Calculated properties

the gas-phase dissociative electron attachment e⁻ + WEtF5 → WEtF4 + F⁻ was studied in ωB97M-V//ωB97X-D3(BJ) (remark: not checked against measurements), where its thermochemical reaction threshold ΔE(0 K) equals 0.83 eV. Within HSE06, the Mg_{In}–V_{O} complex in bixbyite In2O3 in #206 (charge +2, spin 1/2, on the In site with 6 O at a mean 2.19 Å, about C1 symmetry, nucleus: In with 6 O at 2.15 to 2.26 Å, 2.26 Å from the atom with the most spin) is found to have a ¹¹⁵In nuclear quadrupole coupling constant of 145 MHz, a nuclear quadrupole coupling asymmetry η of 0.56, a Voronoi atomic spin population ρ of -0.004 electrons, a local s-channel spin population (PAW-sphere projection) of -0.002 electrons and an atomic p spin population ρp (PAW sphere) of -0.004 electrons. gaseous GaCl3(PH3)⁻ (doublet, in loosely held pieces, anion of: trichloro(phosphine)gallium) was studied in ωB97X-D3(BJ), where its Hirshfeld charge of the gallium atom equals 0.15 e, its Hirshfeld charge per Cl atom equals -0.36 e, its Hirshfeld spin population on the Ga atom equals 0.69 and its Hirshfeld atomic spin population of each Cl equals 0.10. H loss from adsorbed CH3C(C)CH3 to give CH3C(C)CH2* and H* on β-Mo2N(001) with Mo/N termination was studied in rev-vdW-DF2 (remark: this method missed its lab check), where its activation barrier relative to the adsorbed reactant equals 0.68 eV. An ordered alloy with Sn substituting for 1 of 8 Si atoms in Si in #227 (Si7Sn (P-43m), uncharged cell, pure shear stress on (111) along [11-2], other stresses zero) was studied in r2SCAN, where its strain perpendicular to the slip plane at a shear strain of 1.4% equals 0.0 %, its strain perpendicular to the slip plane at a shear strain of 3.5% equals 0.0 %, its strain perpendicular to the slip plane at a shear strain of 7% equals 0.1 %, its strain perpendicular to the slip plane at a shear strain of 10.5% equals 0.1 %, its strain perpendicular to the slip plane at a shear strain of 14% equals 0.2 % and its strain perpendicular to the slip plane at a shear strain of 17.5% equals 0.1 %. Cu_Hf defect in a free-standing 1T-HfS2 monolayer was studied in HSE06 (remark: r2SCAN+rVV10 and HSE06 give different structures; such sites, shapes and spins missed their lab check), where its shortest Cu–S bond length, charge state -2 equals 2.43 Å and its QB(Cu) at q = -2 equals 0.81 e. Within a mean-field microkinetic model on optB88-vdW//rev-vdW-DF2 (worse than guessing on published processes), thermal atomic layer deposition of Mo3Si from MoF6 followed by SiH3CH3 on the Si-terminated Mo3Si(110) surface (doses: 10 Pa for 2 s then 100 Pa for 10 s, with 5 s purges) (remark: this model missed its lab check; saturation is unsure, as dense layers rebuild the surface; self-limited growth, off the film's composition, with solid C favoured; not yet steady; may be a numerical spike) is found to have a net Mo growth per cycle at 100 °C of 0.62 atoms/nm² and a net Si growth per cycle at 100 °C of 0.00 atoms/nm². Within transition-state theory on RPBE//r2SCAN+rVV10, the reaction N-AlCl2* + N2H4 → N-AlCl(NHNH2)* + HCl (co-reactant's ligand exchange; following N-H* + AlCl3 → N-AlCl2* + HCl; the grafted Al is bonded to one N and two NH2 of the surface) on AlN (10-10) surface, NH2:Al = 1:1 and H:N = 1:1 in the top layer, NH2 on Al and H on N (0.93 nm² simulation cell) (remark: r2SCAN+rVV10 missed its lab check on barriers; a higher saddle may lie on the way; the products lie above the transition state) is found to have a log10 r (r in s⁻¹ per free site), from the gas phase at 1 Torr and 100 °C of -12.5, a log10 r (r in s⁻¹ per free site), from the gas phase at 1 Torr and 200 °C of -9.7, a log10 r (r in s⁻¹ per free site), from the gas phase at 1 Torr and 300 °C of -7.9 and a log10 r (r in s⁻¹ per free site), from the gas phase at 1 Torr and 400 °C of -6.6.